Simulation summary

HSE06 run on KAg23S8F8 (P1, No. 1) finished: theoretical electronic band gap = 1.1 eV
r²SCAN run on TiSiO4 (F-43m, No. 216), Li_i center finished: binding energy for single-Li insertion = 0.62 eV, insertion voltage V_ins (one Li atom added) = 0.62 V, excess volume of the cell with one added Li atom over the pristine cell = -106.1 Å^3, Li-induced change in net cell magnetic moment (one atom added) = 1 μB